First-principles data

Compound, Symmetry, System, Method, Remark, Result
Ni5Ti, C2/m, -, HSE, doubtful: it includes the strain energy of another functional's geometry, E_form -0.16 eV atom⁻¹
Cu5PtNi5W, Cm, external pressure of 5 GPa, GGA-PBEsol, -, mean atomic volume 11.3 Å^3/atom
Sn2Al2BaO8, P-3, -, SevenNet-l3i5 (machine-learned potential), -, polycrystalline shear modulus in the Voigt-Reuss-Hill approximation 23.47 GPa; polycrystalline Young's modulus (Hill) 63.03 GPa; elastic constant C11 109.2 GPa; elastic constant C12 58.78 GPa; elastic constant C13 42.04 GPa; elastic constant C33 100.7 GPa
WGe2, Pnma, -, r²SCAN-L, -, mean density of states in a window of roughly ±0.4 eV centred on EF 0.135 states/eV per atom
Cu3Pd5, P4/mmm, lattice parameters set to Au5Cu3 values, r²SCAN, -, mean density of states in a window of roughly ±0.2 eV centred on EF 0.990 states/eV per atom; polycrystalline shear modulus in the Voigt-Reuss-Hill approximation 34.15 GPa; polycrystalline Young's modulus (Hill) 90.93 GPa; elastic constant C11 138.9 GPa; elastic constant C12 54.50 GPa; elastic constant C13 79.02 GPa
Ta3Ni4, I4/mmm, -, EAM (force field), doubtful: it relaxed to a cell whose proportions differ from the given one's by over 8%, lowest zone-centre optic mode frequency (negative when imaginary) 57.74 cm^-1
Ge2TeSe, P4/mmm, +1% uniaxial strain along [110], r²SCAN+rVV10, -, average Poisson strain 0.005 %
chlorine azide, Cmc2_1, -, TASK, -, electron band mass 2.37 m_e
Au5AgPd2Hf4, I4mm, "I4mm-type order, 10% pairs of dissimilar atoms", HSE, -, mean density of states in a window of roughly ±0.4 eV centred on EF 0.212 states/eV per atom
AuPt6Cr, P4/mmm, ferromagnetic, r²SCAN, -, mean atomic volume 15.3 Å^3/atom
GaB3N2P2, -, "isolated sheet, in-plane uniaxial ε = -2%, ⊥ shortest lattice translation", HSE, -, lattice constant b 5.144 angstrom; mean nearest-neighbor separation 1.610 angstrom; z_max − z_min of the atomic positions 3.452 angstrom; minimum first-shell coordination distance d_min of N 1.376 angstrom; longest center-to-vertex distance in the N coordination polyhedron 1.415 angstrom
Ba2PbAsBi, Cmc2_1, -, AM05, doubtful: the gap is so narrow that the bands may be crossed or inverted, computed lowest direct bandgap 0.059 eV